r2SCAN+rVV10 run on Sr4Bi2N (Cmmm) finished: avg. Bader vol. (Sr) = 20.8 Å³, avg. Bader vol. (Bi) = 55.0 Å³, avg. Bader vol. (N) = 19.9 Å³
r2SCAN shifted to the HSE06 gap run on CuCrHfS4 (P2) finished: refractive index for 589 nm light polarised at an angle of 47° to the a-axis = 3.81, n_b(589 nm) = 3.95, principal refractive index at 589 nm (axis inclined 40° to c) = 4.67
r2SCAN+rVV10 run on C2H6Br3InSe (Pnma) finished: CBM effective mass = 2.00 m0
r2SCAN run on NiPdCuGa (F-43m) finished: Ni 3d projected DOS at the Fermi level (states/eV per Ni atom) = 0.84, Pd 4d projected DOS at the Fermi level (states/eV per Pd atom) = 0.32, Cu 3d projected DOS at the Fermi level (states/eV per Cu atom) = 0.12, Ga 4s projected DOS at the Fermi level (states/eV per Ga atom) = 0.053, Ga 4p projected DOS at the Fermi level (states/eV per Ga atom) = 0.46